crystal	symmetry	functional	result
Na4MnNp3Se8	R-3m	r2SCAN+rVV10	magnitude of the Mn spin magnetic moment with spin-orbit coupling 4.50 μ_B; magnitude of the Np spin magnetic moment with spin-orbit coupling 3.35 μ_B
ZrFeRh4Zn2	P4/mmm	r2SCAN	wavelength of the dip in reflectivity 540 nm; reflectance at the dip minimum 52 %
ScHf2NiIr2Al3	Amm2	r2SCAN	enthalpy of formation -0.90 eV/atom
Y2PtZn5	Cmcm	r2SCAN	calculated band-gap energy (incl. SOC) 0.00 eV
Ba2MgS3	Pnma	r2SCAN+rVV10	electron density-of-states effective mass 0.62 m₀; electron effective density of states (Nc) at 300 K 1.2e+19 cm⁻³; gap to the next-higher conduction band 0.37 eV; m_h* 2.2 m₀; valence band DOS mass 3.1 m₀; effective density of states at the valence band edge at 300 K 1.4e+20 cm⁻³
ErMo2SbO9	C2/c	r2SCAN	K_0 56 GPa
divanadium pentoxide	Pbam	r2SCAN	m_h* along b 1.3 m₀; m*_h,∥c 4.2 m₀; m_h* (∥ a) 7.2 m₀
Tl3PbMn2Cl9	P-3m1	r2SCAN+U+rVV10	E_above_hull 57 meV per atom; volumetric mass density 4.92 g cm⁻³; formation energy with SOC -1.306 eV/atom
InSnTe3	P-31m	r2SCAN+rVV10	shortest Sn–Sn bond length 2.74 Å; Sn–Te nearest-neighbor distance 2.75 Å; In–Te nearest-neighbor distance 3.03 Å
Na2TlScI6	R3	r2SCAN+rVV10	volume per atom 38.4 A^3/atom
Hf2Co2Ni5	C2/m	r2SCAN	magnitude of the Co quadrupole coupling constant 18.0 MHz; highest NQR transition frequency for Co 3.55 MHz
Ca2NiRhZn	Imm2	r2SCAN	density of electronic states at ε_F 0.42 per eV per atom